Simulation summary

[GGA-PBEsol] FeCo₃Al₂ (space group #123), +0.5% uniaxial deformation along [001]: cell length a = 2.819 angstrom, lattice parameter c = 8.480 angstrom, D_calc = 7.060 g/cm3, mean distance to the closest neighbouring atom = 2.430 angstrom, shortest Al–neighbor distance in the first coordination shell = 2.451 angstrom, longest Al–neighbour distance in the first coordination sphere = 2.472 angstrom
[r²SCAN] Sr₂CoN₂O₈ (space group #12): shortest O–neighbor distance in the first coordination shell = 1.327 angstrom, longest O–neighbour distance in the first coordination sphere = 1.427 angstrom
[AM05] Sr₃SnSe (space group #221): polycrystalline P-wave velocity = 3.696 km/s, transverse elastic wave velocity in the polycrystal = 2.185 km/s, θD from the mean sound velocity = 213.7 K
[MACE-MPA-0 (machine-learned potential)] Cr₂TaMoC₄ (space group #25): volume = 10 Å³ per atom
[SCAN+rVV10] GaSbAl₄N₂P₄ (space group #8): electron effective mass m* = 0.34 m0
[WC] PbZnSSe (space group #186) (remark: doubtful: it includes the strain energy of another functional's geometry): formation energy per atom = -0.5 eV atom⁻¹
[vdW-DF3-opt1] C (space group R-3m), -1% uniaxial strain along [0001]: calculated VBM–CBM gap = 0.0 eV; vs lab value: unstrained C (phase not stated): band gap = 5.5 eV (indirect)
[HSE] ScPt₅Sb (space group #123), +1.2% uniaxial deformation along [100]: calculated VBM–CBM gap = 0.0 eV
[SG4] Al7P4Sb3 (space group R3), -2% biaxial strain in the (11-20) plane: electron effective mass m* = 0.30 m0
[GGA-PBEsol] K₂BaPtO₄ (space group #119) (remark: doubtful: two programs disagree under PBEsol): optical reflectivity at a wavelength of 589 nm = 15.35 %, refractive index at a wavelength of 589 nm = 1.382, extinction coefficient κ (λ = 589 nm) = 0.926
[BEEF-vdW] LaCr2Si2 (space group I4/mmm), -1.6% uniaxial strain along [110]: DOS near EF (about ±0.2 eV) = 0.506 states/eV per atom, largest atomic spin magnetic moment = 2.238 μB
[MVS] ordered Ta₀.₈Nb₀.₂Mo (space group #123), applied [100]–[001] shear of +2.25%: calculated VBM–CBM gap = 0.0 eV
[MACE-MPA-0 (machine-learned potential)] Ba2In5Al3 (space group P-4m2), -1.5% biaxial strain in the (001) plane: E_strain = 2.142 meV atom⁻¹, mean in-plane normal stress in the tension-positive convention = -0.849 GPa
[MACE-MPA-0 (machine-learned potential)] NaSrTiBiO6 (space group F-43m): formation energy per atom = -2.2 eV atom⁻¹
[PBEsol+SOC] Hf2FeIr2CoGa2 (space group P-4m2): net spin moment = 0.1 μB/atom
[r2SCAN+rVV10] ordered SnSe₁.₅Te₀.₅ (space group #156): DOS near EF (about ±0.2 eV) = 0.496 states/eV per atom